Simulation summary

| formula | space group | system | theory | remark | result |
|---|---|---|---|---|---|
| hexagonal LaSn6Ta6 | P6/mmm | neutral La self-interstitial (La(i)), 26-atom simulation cell, with respect to the elemental phases | DFT-PBEsol | - | ΔEf 2.69 eV |
| trigonal Nb2Ta6Ti (10-10) surface | P-3m1 | film 8.0 angstroms in thickness | optB88-vdW | doubtful: it includes the strain energy of another functional's geometry | surface energy 2.63 J m-2 |